r²SCAN run on Mg3Cd3SSe5 in Cm, gallium substitutional on cadmium (site 2 of 3), 1 in 9 finished: unit cell dimension a = 15.60 Å, unit cell dimension b = 4.245 Å, length of lattice vector c = 10.11 Å, ⟨d⟩ from the doped site to its 4 NNs = 2.552 Å, per-atom volume change ΔV/V_0 = -0.157 %
r²SCAN run on Ca2RuH6(111) surface in Fm-3m, 4.1 Å film finished: CBM depth below vacuum = 0.9 eV
MACE-MPA-0 (machine-learned potential) run on MnCoFePt5Pd2Ni2 in Pm finished: Voigt–Reuss–Hill shear modulus = 74.90 GPa, VRH Young's modulus = 199.6 GPa, maximum zone-centre vibrational frequency of the computational cell = 263.5 cm-1, mixing energy relative to MnCoFe6Pd2Ni2 and MnCoPt6Pd2Ni2 in the Pm structure = 8.789 meV per atom, Hill-averaged Poisson ratio = 0.332, polycrystalline longitudinal elastic wave velocity v_l = 4.550 km/s
r²SCAN run on Sr4BiTe2Br in I4/mmm, neutral bromine-on-tellurium antisite defect, 32-atom cell finished: mean outward relaxation of the nearest neighbours around the defect = 0.055 Å, maximum atomic displacement in the host lattice = 0.086 Å
r2SCAN+D3(BJ)-ATM run on Rh4InSe8(001) surface in F-43m, 15.8 Å film finished: density of states N(E) averaged over approximately E_F ± 0.2 eV = 0.477 states/eV per atom
GGA-PBEsol run on WCrFeAl(110) surface in F-43m, 8.3 Å film finished: electron work function = 4.8 eV
DFT-LDA run on Hf3S3Se2Te in P3m1, P substituting for Te, 1 in 4 finished: density of states N(E) averaged over approximately E_F ± 0.4 eV = 0.164 states/eV per atom
HSE run on Mg2La2Sb2N in I4/mmm finished: density of states N(E) averaged over approximately E_F ± 0.4 eV = 0.283 states/eV per atom
v2-sregTM run on Mg2TaAlB8 in P6/mmm finished: density of states N(E) averaged over approximately E_F ± 0.4 eV = 0.155 states/eV per atom
GGA-PBEsol run on Ag2CdSnS2Se2 in Fmm2 finished: compression modulus = 57 GPa
HSE run on Ga4P2AsSb in P2221, Ge substituting for P (site 1 of 2), 1 in 8 (remark: doubtful) finished: computed largest energy gap near the Fermi level = 0.496 eV, net spin magnetization integrated over the cell = 1 μ_B
GGA-PBEsol run on IrIn2BiO8 in Cmmm (remark: not the ground state; without LO-TO splitting) finished: top zone-centre optical mode = 726 cm-1